DFT results

- anatase TiO2 [No. 141], N_{O}-Mg_{Ti} complex, global-minimum configuration found for each charge state: HSE06 hybrid DFT (remark: the pair may not be bound; the supercell may bias an open shell's anisotropy; not checked against measurements) thermodynamic transition level ε(0/-3) relative to the valence band maximum at a hydrostatic volumetric strain of -1.5% 2.424 eV, thermodynamic transition level ε(0/-3) relative to the valence band maximum under -2% biaxial strain in the (001) plane 2.560 eV, thermodynamic transition level (0/-3) relative to the valence band maximum, uniaxial stress along [100] giving -1% strain, energetically preferred orientation 2.492 eV